L12 AuCu<sub>3</sub>, ε<sub>biax</sub> = +0.8% in the (001) plane | BLYP (remark: doubtful) | mean Fermi velocity: 8.925 10⁵ m/s
1T-PtTe<sub>2</sub> | r2SCAN+rVV10 (remark: doubtful) | mean Fermi velocity: 5.259 10⁵ m/s
LuGdIn<sub>2</sub> in Fm-3m, no. 225 | LDA (VWN) | mean Fermi velocity: 3.816 10⁵ m/s | largest spin moment on one atom: 6.952 μB
TaAl in P4/mmm, on the lattice of VAl | PBE (remark: doubtful) | mean Fermi velocity: 5.868 10⁵ m/s
NiAl<sub>2</sub> in P-3m1, no. 164, ε_[0001] = -2.4%, uniaxial | PBEsol (remark: doubtful) | mean Fermi velocity: 6.004 10⁵ m/s
L11 NiCu | LDA | mean Fermi velocity: 3.677 10⁵ m/s
PdSb in F-43m, no. 216 | PBEsol (remark: doubtful) | mean Fermi velocity: 8.218 10⁵ m/s
TaCu in Pm-3m | PBE | mean Fermi velocity: 3.706 10⁵ m/s
simple cubic As | SCAN (remark: doubtful) | mean Fermi velocity: 17.24 10⁵ m/s
MgSnSb<sub>2</sub> in R3m, no. 160 | PBEsol | mean Fermi velocity: 3.651 10⁵ m/s
δ-TaN | LDA | mean Fermi velocity: 10.21 10⁵ m/s
BaAs2 in P6/mmm | PBE (remark: doubtful) | mean Fermi velocity: 3.871 10⁵ m/s